DFT results

Formula	Space group	System	Functional	Θ_D (elastic) [K]
HfTiV6	P4mm	1 + 1 superlattice	PET-MAD-S 1.6 (machine-learned potential)	241.7